Simulation summary

SiH3OC(CH3)(CHC(CH3)(O)) adsorbed on Ni/Si-terminated NiSi(010) (axes b < a < c) by rev-vdW-DF2 (remark: a lower, chelated state may have been missed) -> longest C–C bond in the adsorbed species 1.56 Å, maximum C–O bond distance in the adsorbate 1.50 Å, length of the O–Si bond in the adsorbed state 1.67 Å, maximum Si–H bond distance in the adsorbate 1.73 Å
hexagonal zirconium boride [P6/mmm, hexagonal], Cd solute, Δμ_i ≤ 0 and vacancy E_f ≥ 0 as the only bounds on the rich limits, no limits from other compounds by PBEsol on r²SCAN geometries (remark: the same calculation in r2SCAN missed its lab check; may not be converged with the cell's size; this route is in doubt) -> activation energy for Zr-vacancy-mediated diffusion at equilibrium under Zr-rich conditions, referenced to the most stable site 11.94 eV, equilibrium activation energy for diffusion by the Zr vacancy mechanism, relative to its most stable site (B-rich limit) 7.65 eV